Simulation summary

Calculations on the band of the C-H stretch of CH bonded to two C and Ir (4 modes per cell) at the reacting site after the step O-H* + Ir(MeCp)(chd) → O-Ir(chd)* + MeCpH (chd = 1,3-cyclohexadiene) on (101) surface of α-cristobalite SiO$_2$ with 4.9 Q³ silanols/nm² (simulation cell of 1.6 nm²) with rev-vdW-DF2 (remark: the product may have lower forms) yield a mean length of the stretching bonds of 1.095 Å.